Simulation summary

Calculations on Ni2AlSi [P21, no. 4] with r2SCAN yield a closest Ni–Si contact distance of 2.29 Å and a closest Ni–Al contact distance of 2.41 Å. Calculations on HfZrSi [Ima2, no. 46] with r2SCAN yield a modulus of rigidity of 103 GPa, a Young's modulus E of 247 GPa, a Poisson ratio of 0.20, a mass density of 8.69 g/cm^3, a bulk modulus of elasticity of 140 GPa and a universal anisotropy index (5G_V/G_R + K_V/K_R − 6) of 0.11. Calculations on Ta2Nb2Pd [I4/mmm] with r2SCAN yield an EFG V_zz (Ta) of 8.20 ×10²¹ V/m², an asymmetry parameter η of the Ta EFG tensor of 0.00, a Ta quadrupolar coupling constant C_Q (absolute value) of 629 MHz, a Ta NQR frequency ν_NQR (highest line) of 135 MHz, an EFG V_zz (Nb) of 2.92 ×10²¹ V/m² and an asymmetry parameter η of the Nb EFG tensor of 0.00. With r²SCAN+rVV10, we obtain for RaEuBr4 [C2/c, no. 15] a closest Eu–Br contact distance of 3.10 Å and a closest Ra–Br contact distance of 3.37 Å. Calculations on PbLa2Br8 [C2/m, no. 12] with r²SCAN+rVV10 yield an EFG V_zz (Pb) of 16.8 ×10²¹ V/m², an asymmetry parameter η of the Pb EFG tensor of 0.05, an EFG V_zz (La) of -6.19 ×10²¹ V/m², an asymmetry parameter η of the La EFG tensor of 0.53, a La quadrupolar coupling constant C_Q (absolute value) of 30.8 MHz and a La NQR frequency ν_NQR (highest line) of 6.42 MHz. With r2SCAN, we obtain for RuO2 [Pbcn, no. 60] a Ru 4d orbital occupancy per atom of 6.0, a normalized first moment of the occupied Ru 4d projected density of states about E_F of -3.55 eV, an O 2p orbital occupancy per atom of 4.8 and a normalized first moment of the occupied O 2p projected density of states about E_F of -5.16 eV. With r²SCAN+rVV10, we obtain for Na4NdSm3Se8 [R-3m, no. 166] an average volume per atom of 26.3 Å³ per atom. Calculations on Tb2Ti3Si4 [P41212] with r2SCAN (remark: 4f moments left out) yield a log-log slope of magnetic moment versus volume of 4.56 and a bulk modulus of elasticity of 117 GPa. Calculations on Ca3CoScO6 [R-3c, no. 167] with r²SCAN+U shifted to the HSE06 gap yield a refractive index extrapolated to infinite wavelength of 2.01, an electronic part of the relative permittivity (ε_el) of 4.03, a n(589 nm) of 2.05, a long-wavelength birefringence of 0.113, a birefringence value (Δn) at λ = 589 nm of 0.125 and an Abbe value of 32. With r²SCAN+U, we obtain for BiNiNpO6 [P-31c, no. 163] a max. atomic-sphere spin moment m_s of 1.67 μB. With r2SCAN, we obtain for BiTiBO5 [C2/c, no. 15] a Bi 6s orbital occupancy per atom of 1.9, a VBM-referenced center of mass of the occupied Bi 6s partial DOS of -8.30 eV, a Bi 6p orbital occupancy per atom of 1.2, a VBM-referenced center of mass of the occupied Bi 6p partial DOS of -4.30 eV, a Ti 3d orbital occupancy per atom of 1.9 and a VBM-referenced center of mass of the occupied Ti 3d partial DOS of -4.04 eV. With r²SCAN+rVV10, we obtain for CaTmInCl6 [P-31c] an average volume per atom of 30.4 Å³ per atom. Calculations on Ba3O2 [I41md, no. 109] with r²SCAN+rVV10 yield an avg. Bader vol. (Ba) of 40.9 Å³ and an avg. Bader vol. (O) of 20.8 Å³. Calculations on CaMg4Cu2 [Cmmm, no. 65] with r2SCAN yield a spectral position of the reflectivity minimum of 440 nm and a reflectivity at the dip of 68 %. Calculations on FrSb(AsO4)2 [P-3, no. 147] with HSE06 yield a calculated band gap E_g of 4.36 eV. With r2SCAN, we obtain for Y4Ni3Al16 [P4/mmm, no. 123] an average interband dielectric loss factor ε″ over the 800–2500 nm band of 35.